The reaction SiH3CH3(g) → SiH2CH3* + H* (dissociative adsorption; SiH2CH3 goes to the C atom and H to the Si atom) at an atom of a step's edge and the lower terrace's nearest (bare Si and bare C) on otherwise H-covered 4H-SiC(000-1) with bilayer steps (2.62 nm² cell) was studied in transition-state theory on r2SCAN+rVV10 (remark: this method missed its lab check on barriers; a barrierless path may exist; a lower path may exist; the saddle may be that of another motion), where its lg(r/s⁻¹) per free surface site, gas → TS, 1 Torr, 1100 °C equals 3.6, its lg(r/s⁻¹) per free surface site, gas → TS, 1 Torr, 1350 °C equals 3.4 and its lg(r/s⁻¹) per free surface site, gas → TS, 1 Torr, 1600 °C equals 3.3.
Within transition-state theory on r2SCAN+rVV10, the reaction SiH4(g) → SiH3* + H* (dissociative adsorption; SiH3 goes to the N atom and H to the Al atom) at two bonded surface atoms (bare Al and bare N) on adsorbate-free AlN(10-10) (1.23 nm² cell) (remark: this method missed its lab check on barriers) is found to have a lg(r/s⁻¹) per free surface site, gas → TS, 1 Torr, 1100 °C of 4.2, a lg(r/s⁻¹) per free surface site, gas → TS, 1 Torr, 1350 °C of 4.1, a lg(r/s⁻¹) per free surface site, gas → TS, 1 Torr, 1600 °C of 4.0, a log10 of the surface reaction rate constant in s⁻¹, starting from the adsorbed state, at 1100 °C of 11.7 and a log10 of the surface reaction rate constant in s⁻¹, starting from the adsorbed state, at 1350 °C of 11.7.
The reaction Ge-H* + HfCl4 → Ge-Cl* + HfHCl3 (ligand's swap with surface hydrogen) on H-terminated Ge(100)-(2×1) with one H per dimer atom (1.28 nm² cell) was studied in transition-state theory on ωB97M-V//r2SCAN+rVV10 (remark: not checked against measurements; the products lie above the transition state), where its lg(r/s⁻¹) per free surface site, gas → TS, 1 Torr, 100 °C equals -9.2, its lg(r/s⁻¹) per free surface site, gas → TS, 1 Torr, 200 °C equals -7.1, its lg(r/s⁻¹) per free surface site, gas → TS, 1 Torr, 300 °C equals -5.7, its lg(r/s⁻¹) per free surface site, gas → TS, 1 Torr, 400 °C equals -4.7, its log10 of the surface reaction rate constant in s⁻¹, starting from the adsorbed state, at 100 °C equals -5.9 and its log10 of the surface reaction rate constant in s⁻¹, starting from the adsorbed state, at 200 °C equals -2.1.
The etch step (*O)3SiF + H(g) → (*O)2SiHF + *O• (H• breaking the Si-O back bond, from the Si side) on SiO2(101) (α-cristobalite, 4.9 F/nm²) (1.63 nm² cell) was studied in transition-state theory on rev-vdW-DF2//r2SCAN+rVV10 (remark: r2SCAN+rVV10 missed its lab check on barriers; a lower path may exist; semilocal DFT tends to lower or remove radicals' barriers; the saddle may be that of another motion), where its common logarithm of the rate in s⁻¹ per empty site for crossing the barrier from the gas at 1 Torr and 25 °C equals -24.8, its common logarithm of the rate in s⁻¹ per empty site for crossing the barrier from the gas at 1 Torr and 250 °C equals -12.0 and its common logarithm of the rate in s⁻¹ per empty site for crossing the barrier from the gas at 1 Torr and 600 °C equals -5.2.
Within transition-state theory on RPBE//r2SCAN+rVV10, the reaction SiH3Cl(g) → SiH3* + Cl* (dissociative adsorption; SiH3 goes to the Si rest atom and Cl to the Si adatom) at an adatom and the nearest rest atom (bare Si and bare Si) on clean Si(111)-2×2 with adatoms (1.54 nm² cell) (remark: r2SCAN+rVV10 missed its lab check on barriers) is found to have a log_10 r for barrier crossing from the gas phase (r in s⁻¹ per unoccupied site, p = 1 Torr, T = 400 °C) of -1.2, a log_10 r for barrier crossing from the gas phase (r in s⁻¹ per unoccupied site, p = 1 Torr, T = 600 °C) of -0.4, a log_10 r for barrier crossing from the gas phase (r in s⁻¹ per unoccupied site, p = 1 Torr, T = 800 °C) of 0.1 and a log_10 r for barrier crossing from the gas phase (r in s⁻¹ per unoccupied site, p = 1 Torr, T = 1000 °C) of 0.5.
The ligand transfer O* + SOCl2 → O-SOCl* + Cl*, which hands Cl to a top Ti atom (originally bonded to 5 O) on bare r-TiO2(110) (r = rutile) (1.15 nm² cell) was studied in transition-state theory on rev-vdW-DF2//r2SCAN+rVV10 (remark: not checked against measurements; sensitive to the slab's thickness), where its log10 of the pseudo-first-order rate constant in s⁻¹ per free site, from the gas at 1 Torr and 350 °C equals 4.5, its log10 of the surface reaction rate constant in s⁻¹ at 150 °C, from the adsorbed state equals 9.9, its log10 of the surface reaction rate constant in s⁻¹ at 250 °C, from the adsorbed state equals 10.4 and its log10 of the surface reaction rate constant in s⁻¹ at 350 °C, from the adsorbed state equals 10.6.
The reaction SiH2Cl2(g) → SiHCl2* + H* (dissociative adsorption) at neighbouring atoms of two dimers in one row (bare Ge and bare Ge) on clean Si(001)-2×1 (2.36 nm² cell) was studied in transition-state theory on r2SCAN+rVV10 (remark: this method missed its lab check on barriers; a state with two lone dangling bonds may have a lower, spin-polarized form), where its lg(r/s⁻¹) per free surface site, gas → TS, 1 Torr, 400 °C equals 1.0, its lg(r/s⁻¹) per free surface site, gas → TS, 1 Torr, 600 °C equals 1.1, its lg(r/s⁻¹) per free surface site, gas → TS, 1 Torr, 800 °C equals 1.2, its lg(r/s⁻¹) per free surface site, gas → TS, 1 Torr, 1000 °C equals 1.3, its log10 of the surface reaction rate constant in s⁻¹, starting from the adsorbed state, at 400 °C equals 8.8 and its log10 of the surface reaction rate constant in s⁻¹, starting from the adsorbed state, at 600 °C equals 9.5.
The reaction CBr4(g) → CBr3* + Br* (dissociative adsorption; CBr3 goes to the As atom and Br to the Ga atom) at two bonded surface atoms (bare Ga and bare As) on clean GaAs(111)A-2×2 (1.66 nm² cell) was studied in transition-state theory on r2SCAN+rVV10 (remark: this method missed its lab check on barriers), where its lg(r/s⁻¹) per free surface site, gas → TS, 1 Torr, 400 °C equals 3.8, its lg(r/s⁻¹) per free surface site, gas → TS, 1 Torr, 550 °C equals 3.5, its lg(r/s⁻¹) per free surface site, gas → TS, 1 Torr, 700 °C equals 3.3, its log10 of the surface reaction rate constant in s⁻¹, starting from the adsorbed state, at 400 °C equals 11.2, its log10 of the surface reaction rate constant in s⁻¹, starting from the adsorbed state, at 550 °C equals 11.5 and its log10 of the surface reaction rate constant in s⁻¹, starting from the adsorbed state, at 700 °C equals 11.7.